First-principles data

- hexagonal Zr5Si3(10-10)/cubic YNiSb(110) interface: r²SCAN+rVV10 (remark: this method failed a lab check: work of separation) work of separation 2.76 J/m²
- Cu(111) deposited on MgAl2O4(001): r²SCAN+rVV10 spacing 2.41 Å
- F-43m AlAs(100) on I4/mmm Rb2HgO2(001): r²SCAN+rVV10 work of separation 0.97 J/m², shortest distance across 1.81 Å, interface dipole 5.19 eV
- cubic PdCu3(100)/orthorhombic FeP2(101) interface: r²SCAN+rVV10 shortest distance across 2.25 Å, interface dipole -0.25 eV
- cubic KF(100)/rhombohedral Sb2Te3(0001) interface: r²SCAN+rVV10 work of separation 0.17 J/m², shortest distance across 3.60 Å, interface dipole -0.41 eV
- I4/mcm Ta2B(001) on P4/nmm LaOF(001): r²SCAN+rVV10 (remark: this method failed a lab check: work of separation) work of separation 1.38 J/m²
- cubic Mo(100)/cubic Lu2O3(100) interface: r²SCAN+rVV10 (remark: this method failed a lab check: work of separation) work of separation 2.16 J/m²
- Ti5Si3/Si(100), with segregated H: r²SCAN with HSE06 band edges (remark: this method failed its lab check) electron barrier 0.29 eV, hole barrier 0.82 eV
- GaN covered by a-Er0.6Nb0.4O1.9: r²SCAN with hybrid band edges (remark: a learned potential made the glass; 4f levels left out) hole barrier 1.068 eV
- cubic CeO2(110) grown on tetragonal HgCdTe2(100) [zincblende (110)]: r²SCAN+rVV10 with HSE06 band edges valence offset (film less substrate) -2.70 eV, conduction offset (film less substrate) 0.35 eV
- P-6m2 MoP(10-10) on P42/mnm NiF2(110): r²SCAN+rVV10 shortest distance across 1.88 Å, interface dipole -0.53 eV
- InGaAs2 covered by a-Mg0.9Ta0.1O0.7N0.3: dielectric-dependent PBE0 (remark: a learned potential made the glass; this method failed its lab check) calculated insulator gap 4.138 eV